4H-silicon carbide, Pd_Si, 4H polytype, hexagonal (h) Si site, charge +2 by r2SCAN → distance from Pd to C (the 3 nearest C) 2.02 Å, stretching force constant between Pd and C (the 3 nearest C) 7.6 eV/Å², distance from Pd to C (the 4th nearest C) 2.04 Å, stretching force constant between Pd and C (the 4th nearest C) 7.1 eV/Å²